Compound  Symmetry  Case  Method  Remark  Result
cubic Ga1 Rh1 Ru1 Zr1  F-43m, #216  (110) facet, 8.8 Å thick film  rev-vdW-DF2  -  N(E) within ~0.2 eV of EF 0.482 states/eV per atom
Cs2LiAgBr2Cl2  Pmm2  -  HSE06  doubtful: the cell and its end members may not have kept one structure  enthalpy of mixing ΔH_mix from the P4mm end members Cs2LiAgBr4 and Cs2LiAgCl4 10.13 meV atom⁻¹
delafossite CuScO2  R-3m, #166  -  r2SCAN  -  elastic tensor component C44 20.87 GPa; polycrystalline Poisson's ratio ν (Hill average) 0.352; longitudinal sound speed in the polycrystalline material 6.857 km s⁻¹; polycrystalline shear wave velocity 3.280 km s⁻¹; elastic Debye temperature θD 470.5 K
cubic Al2 Pd1  Fm-3m, #225  point defect Pt_Al, 1/32 substitution  r2SCAN  -  lattice parameter a 5.899 Å; ⟨d⟩ from the doped site to its 4 NNs 2.750 Å; change in cell volume per atom -0.127 %